Simulation summary

rev-vdW-DF2 gives an ordered monolayer of the carboxylic acid C9H18O2 (R-COOH → RCOO* + H*, R = octyl, H* on a surface anion) on bare rutile TiO2(110) (5.23 molecules per nm², 2 per cell) (remark: this kind of calculation missed its lab check; sensitive to the slab's thickness; such tilts were far too large; not every molecule is bonded to the surface; protons moved, so the layer isn't quite the equation's product) an average tail tilt angle from the surface normal of 28.5 °.